DFT results

VInB2O6 (space group R-3), Ti substituting for V, 1 in 4 by GGA-PBE (remark: doubtful) → net spin moment of the cell 7 μB